{"formula": "uncovered Mo(110) vs. NH2/NH-terminated amorphous Si3N4 (4.3 and 4.3 per nm² respectively)", "case": "initial uptake of Mo(CO)6 after the inhibitor butanoic acid (100 Pa; a layer with a one-molecule gap in each cell wherever it stays), precursor pressure of 10 Pa", "xc": "transition-state theory on r2SCAN+rVV10 (no better than guessing on published processes)", "remark": "this method missed its lab check on sticking probabilities; first steps on ideal surfaces, not a film's selectivity; one patch of a glass that a learned potential made; the limits are for a further step that takes 1 s or no time; the slab has a lower form; this approach missed its lab check on selectivity; uptake on Mo(110) is rough", "lower bound on the uptake rate on Mo(110) relative to that on Si3N4 at 150 °C, as log10": 12.7, "lower bound on the uptake rate on Mo(110) relative to that on Si3N4 at 250 °C, as log10": 7.4, "upper estimate of log10 of the uptake rate on Mo(110) relative to Si3N4 at 150 °C": 14.4, "upper estimate of log10 of the uptake rate on Mo(110) relative to Si3N4 at 250 °C": 12.4}